[HSE06 ΔSCF on r2SCAN geometries] amorphous In-Zn oxide (In:Zn = 1:1), Zn atom (with a share of the trapped electrons; neighbours O at 1.86, 1.99 and 2.01 Å; nearest metal In at 2.66 Å; 5.62 Å from the defect) at interstitial H (charge -1; as a hydroxyl; nearest metals In at 2.5 Å, In at 2.7 Å, In at 2.8 Å, In at 2.8 Å and In at 3.1 Å) (remark: not checked against measurements; a learned potential made the glass; it may ionize in a larger cell; metals trap two of the electrons, and in HSE06 such forms are almost never as stable as charge +1; without the cell's charged background, about 0.2 eV higher per unit of positive charge): core-level Zn 2p binding-energy shift (relative to its element's mean in the defect-free film) = -0.47 eV
[HSE06 ΔSCF on r2SCAN geometries] a-In–Ga–Zn–O with cation ratio In:Ga:Zn = 1:3:2, Zn atom (neighbours O at 1.91, 1.93 and 2.02 Å; H at 1.82 Å; nearest metal Zn at 3.00 Å; 1.82 Å from the defect) at interstitial H (charge -1; as H on metal; nearest metals Zn at 1.8 Å, In at 2.0 Å, Zn at 2.0 Å, Ga at 3.1 Å and Zn at 3.6 Å) (remark: not checked against measurements; a learned potential made the glass; usually not the lowest form at this charge; includes a lasting rearrangement of the glass; without the cell's charged background, about 0.2 eV higher per unit of positive charge): core-level Zn 2p binding-energy shift (relative to its element's mean in the defect-free film) = 0.11 eV
[r2SCAN ΔSCF] amorphous ternary oxide containing gallium and zinc in a mole ratio of 1 to 5, nearest metal to an H on metal at interstitial H (charge -1) (remark: not checked against measurements; a learned potential made the glass; without the cell's charged background, about 0.2 eV higher per unit of positive charge; some sites include a lasting rearrangement of the glass; most sites probably have a lower form): core-level Zn 2p binding-energy shift (relative to its element's mean in the defect-free film, mean over 26 sites where that is Zn) = 0.03 eV, core-level Zn 2p binding-energy shift (relative to its element's mean in the defect-free film, lowest of 26 sites where that is Zn) = -0.49 eV, core-level Zn 2p binding-energy shift (relative to its element's mean in the defect-free film, highest of 26 sites where that is Zn) = 0.48 eV, core-level Zn 2p binding-energy shift (relative to its element's mean in the defect-free film, mean over the 23 sites where it's bonded to 3 O and 1 H) = 0.08 eV, core-level Zn 2p binding-energy shift (relative to its element's mean in the defect-free film, mean over the 3 sites where it's bonded to 4 O and 1 H) = -0.33 eV
[r2SCAN ΔSCF] a-InGaZnO4 at a low density of 5.24 g/cm³, Zn atom (with a share of the trapped electrons; neighbours O at 2.05, 2.05 and 2.08 Å; nearest metal Ga at 2.59 Å; 1.52 Å from the defect) at an O vacancy with one H 2.4 Å away (charge -1; as H on metal; the missing O was bonded to 1 Ga and 2 Zn; the metals nearest to the vacant site are Zn at 1.5 Å, Ga at 1.6 Å, Zn at 1.6 Å, Zn at 3.5 Å and Ga at 3.6 Å) (remark: not checked against measurements; a learned potential made the glass; metals trap two of the electrons, and in HSE06 such forms are almost never as stable as charge +1; without the cell's charged background, about 0.2 eV higher per unit of positive charge): core-level Zn 2p binding-energy shift (relative to its element's mean in the defect-free film) = -0.11 eV
[LAK ΔSCF on r2SCAN geometries] amorphous In-Zn oxide (In:Zn = 2:1), Zn atom (neighbours O at 1.89, 2.00, 2.23 and 2.30 Å; H at 1.74 Å; nearest metal In at 3.11 Å; 1.74 Å from the defect) at an O vacancy holding one H (charge +1; as H on metal; the missing O was bonded to 4 In and 1 Zn; nearest metals Zn at 2.1 Å, In at 2.3 Å, In at 2.3 Å, In at 2.5 Å and In at 2.7 Å) (remark: not checked against measurements; a learned potential made the glass; without the cell's charged background, about 0.2 eV higher per unit of positive charge): core-level Zn 2p binding-energy shift (relative to its element's mean in the defect-free film) = 0.29 eV
[r2SCAN ΔSCF] a-In–Ga–Zn–O with cation ratio In:Ga:Zn = 2:1:2, Zn atom (neighbours O at 1.92, 1.97 and 2.14 Å; H at 1.61 Å; nearest metal Ga at 2.97 Å; 1.61 Å from the defect) at an O vacancy holding one H (charge -1; as H on metal; the missing O was bonded to 1 In, 1 Ga and 1 Zn; nearest metals Ga at 1.5 Å, Zn at 1.9 Å, In at 2.0 Å, Zn at 3.4 Å and Zn at 3.7 Å) (remark: not checked against measurements; a learned potential made the glass; it may ionize in a larger cell; metals trap two of the electrons, and in HSE06 such forms are almost never as stable as charge +1; without the cell's charged background, about 0.2 eV higher per unit of positive charge): core-level Zn 2p binding-energy shift (relative to its element's mean in the defect-free film) = 0.31 eV
[PBEsol ΔSCF on r2SCAN geometries] zinc-blende ZnSe [F-43m, no. 216], complex formed by a selenium vacancy and a zinc vacancy, charge -2, atom: Zn with 4 Se at 2.38 to 2.49 Å, 3.9 Å from the defect (remark: such values missed their lab check, which had only other elements): core-level Zn 2p binding-energy shift (relative to the perfect crystal) = -0.76 eV
[r2SCAN ΔSCF] amorphous ternary oxide containing indium and zinc in a mole ratio of 1 to 5, Zn atom (neighbours O at 1.91, 1.95, 1.98 and 2.02 Å; nearest metal Zn at 2.66 Å; 3.19 Å from the defect) at an O vacancy (charge +2; the missing O was bonded to 2 In and 2 Zn; nearest metals In at 2.2 Å, Zn at 2.2 Å, In at 2.4 Å, Zn at 2.5 Å and Zn at 3.2 Å) (remark: not checked against measurements; a learned potential made the glass; the structure isn't a minimum in HSE06; without the cell's charged background, about 0.2 eV higher per unit of positive charge): core-level Zn 2p binding-energy shift (relative to its element's mean in the defect-free film) = 0.09 eV
[r2SCAN ΔSCF] amorphous ternary oxide containing indium and zinc in a mole ratio of 1 to 2, Zn atom (neighbours O at 1.94, 1.95, 2.01, 2.35 and 2.41 Å; nearest metal Zn at 3.00 Å; 2.47 Å from the defect) at interstitial H (charge +1; as a hydroxyl; nearest metals Zn at 2.4 Å, Zn at 2.5 Å, Zn at 2.5 Å, In at 2.6 Å and Zn at 2.6 Å) (remark: not checked against measurements; a learned potential made the glass; without the cell's charged background, about 0.2 eV higher per unit of positive charge): core-level Zn 2p binding-energy shift (relative to its element's mean in the defect-free film) = 0.08 eV
[HSE06 ΔSCF on r2SCAN geometries] a-In–Ga–Zn–O with cation ratio In:Ga:Zn = 1:3:6, Zn atom (neighbours O at 2.01, 2.01 and 2.02 Å; H at 1.75 Å; nearest metal Ga at 2.86 Å; 1.75 Å from the defect) at an O vacancy holding two H (charge 0; as two H on metals; the missing O was bonded to 1 Ga and 3 Zn; nearest metals Ga at 1.6 Å, Zn at 2.1 Å, Zn at 2.2 Å, Zn at 2.7 Å and Zn at 3.4 Å) (remark: not checked against measurements; a learned potential made the glass): core-level Zn 2p binding-energy shift (relative to its element's mean in the defect-free film) = 0.55 eV
[r2SCAN ΔSCF on HSE06 geometries] a-Al2O3-coated a-InGaZnO4, Zn atom (bonded to 3 O at 1.84 to 1.99 Å; 4.0 Å from the defect's centre; 0.4 Å into the amorphous InGaZnO4 from the interface) at N on O's site with added H (charge +5; spin moment 1 μB; 3.7 Å into the amorphous InGaZnO4 from the interface) in a stack (remark: atoms' shifts narrowly missed their lab check; one small model of the interface; the mean of any spin-split line; includes a wider rearrangement of the stack; an unsure alignment; atoms move off their sites): core-level Zn 2p binding-energy shift (relative to the same atom without the defect) = 2.06 eV
[HSE06 ΔSCF on r2SCAN geometries] amorphous In-Zn oxide (In:Zn = 5:1), Zn atom (neighbours O at 1.89, 2.02, 2.03 and 2.05 Å; nearest metal In at 2.77 Å; 1.33 Å from the defect) at an O vacancy (charge +2; the missing O was bonded to 3 In and 1 Zn; nearest metals Zn at 1.3 Å, In at 2.3 Å, In at 2.4 Å, In at 2.9 Å and Zn at 3.2 Å) (remark: not checked against measurements; a learned potential made the glass; includes a lasting rearrangement of the glass; without the cell's charged background, about 0.2 eV higher per unit of positive charge): core-level Zn 2p binding-energy shift (relative to its element's mean in the defect-free film) = 0.68 eV
[r2SCAN ΔSCF on HSE06 geometries] a-HfO2-coated a-In3GaZn2O8, Zn atom (bonded to 4 O at 1.89 to 1.98 Å; 3.9 Å from the defect's centre; 0.3 Å into the amorphous In3GaZn2O8 from the interface) at interstitial O (charge 0; 0.4 Å into the amorphous In3GaZn2O8 from the interface) in a stack (remark: atoms' shifts narrowly missed their lab check; one small model of the interface): core-level Zn 2p binding-energy shift (relative to the same atom without the defect) = -0.07 eV
[r2SCAN ΔSCF] amorphous In-Ga-Zn oxide (In:Ga:Zn = 1:1:4), Zn atom (with a share of the trapped electrons; neighbours O at 1.97, 2.09 and 2.11 Å; nearest metal Zn at 2.42 Å; 1.53 Å from the defect) at an O vacancy with one H 4.2 Å away (charge -1; as H on metal; the missing O was bonded to 4 Zn; the metals nearest to the vacant site are Zn at 1.5 Å, Zn at 1.7 Å, In at 2.1 Å, Zn at 2.7 Å and Zn at 3.3 Å) (remark: not checked against measurements; a learned potential made the glass; it may ionize in a larger cell; metals trap two of the electrons, and in HSE06 such forms are almost never as stable as charge +1; without the cell's charged background, about 0.2 eV higher per unit of positive charge): core-level Zn 2p binding-energy shift (relative to its element's mean in the defect-free film) = -0.28 eV
[r2SCAN ΔSCF] a-In–Ga–Zn–O with cation ratio In:Ga:Zn = 5:1:3, Zn atom (neighbours O at 1.99, 2.01, 2.08, 2.11 and 2.20 Å; nearest metal Zn at 2.86 Å), defect-free, quenched sample 5 (remark: not checked against measurements; a learned potential made the glass): core-level Zn 2p binding-energy shift (relative to its element's mean in the defect-free film) = -0.14 eV
[LAK ΔSCF on r2SCAN geometries] a-In–Ga–Zn–O with cation ratio In:Ga:Zn = 3:1:1, Zn atom (neighbours O at 1.99, 2.01 and 2.04 Å; H at 1.63 Å; nearest metal Zn at 3.16 Å; 1.63 Å from the defect) at interstitial H (charge -1; as H on metal; nearest metals Zn at 1.6 Å, In at 2.3 Å, In at 2.6 Å, Zn at 3.7 Å and Ga at 3.7 Å) (remark: not checked against measurements; a learned potential made the glass; usually not the lowest form at this charge; includes a lasting rearrangement of the glass; without the cell's charged background, about 0.2 eV higher per unit of positive charge): core-level Zn 2p binding-energy shift (relative to its element's mean in the defect-free film) = 0.00 eV